{"formula": "As9Fe2Y8", "sg": "C2/m", "xc": "DFT-PBE", "V/N [A^3/atom]": 23.0}
{"formula": "CdLuTe3Tl", "sg": "Cmcm", "xc": "r²SCAN+rVV10", "V/N [A^3/atom]": 31.9}
{"formula": "CaBePCl", "sg": "P-3m1", "xc": "r²SCAN+rVV10", "V/N [A^3/atom]": 19.8}
{"formula": "AlKO6Pt2", "sg": "C2/m", "xc": "r²SCAN+rVV10", "V/N [A^3/atom]": 14.6}